DFT results

ωB97M-V/SMD//B3LYP-D4 gives the first intermediate in silicon nitride etching by aqueous HF, modeled as Si-N cleavage in the Si(OH)₃-N(SiH₃)₂ cluster (3 further explicit waters, etchant at 1 mol/L, associative path; at this point: adduct) a Wiberg bond index of the Si–N bond to the leaving group of 0.70, a q_IAO(central Si) of 1.86 e, an IAO atomic charge on the departing N atom of -1.33 e and a Wiberg bond order (WBO) of the new silicon–fluorine bond of 0.46. ωB97M-V/SMD//B3LYP-D4 predicts that transition state 2 of the SiF₃-N(SiH₃)₂ + NH₂O⁻ reaction in water (Si-N cleavage, silicon nitride cluster model) (3 further explicit waters, etchant at 1 mol/L, associative path; at this point: Si-O forms and H transfer) has a Wiberg bond index of the Si–N bond to the leaving group of 0.69, a q_IAO(central Si) of 1.93 e, an IAO atomic charge on the departing N atom of -1.34 e and a Wiberg index of the developing Si···O bond of 0.07.